DFT results

PBE0-D3(BJ)//ωB97X-D3(BJ) run on gas-phase dissociative electron attachment e⁻ + NbMe2 → NbMe⁻ + CH3 (remark: not checked against measurements; a ground state's spin is unsure) finished: 0 K thermochemical threshold energy = 2.24 eV
HSE run on α-Al₂O₃, C_O–N_O center, charge 0, spin 1/2, about C1 symmetry, nucleus: Al with 5 O at 1.86 to 2.02 Å and 1 C at 1.94 Å, 1.94 Å from the atom with the most spin (remark: the isotropic part lacks core polarization) finished: aluminum-27 A-tensor principal value closest to zero = -25.5 MHz, intermediate-magnitude principal component of A(²⁷Al) = -29.6 MHz, principal ²⁷Al hyperfine coupling of largest magnitude = -30.8 MHz
r2SCAN-D4/SMD//B3LYP-D4 with no outer waters run on aqueous conversion of [Ca(C6H4O2)(H2O)6] (capped octahedral, singlet, ligand bound by 1 phenolic O) to [Ca(C6H4O2)(H2O)5] (capped trigonal prismatic, singlet, ligand bound by 2 phenolic O), balanced by liquid water; ligand, in any protonation state: catecholate (remark: not checked against measurements) finished: ΔG° at 25 °C = 9.2 kJ/mol
GGA-PBEsol run on rhombohedral perovskite LaAlO₃, Cᵢ, most stable configuration on the diffusion path (remark: rough, as the host's stress is far from linear; a rival form or path lies close; depends on the cell's size; not checked against measurements) finished: algebraically smallest eigenvalue of Pij, the elastic dipole tensor, in the +4 charge state with EF at the valence-band edge (positive if the crystal expands) = 12.6 eV, intermediate principal value of the elastic dipole tensor (positive = expansive) for charge state +4, Fermi level at the VBM = 22.1 eV, maximum eigenvalue of the elastic dipole tensor Pij for q = +4 and EF = E_VBM (positive = expansive) = 41.9 eV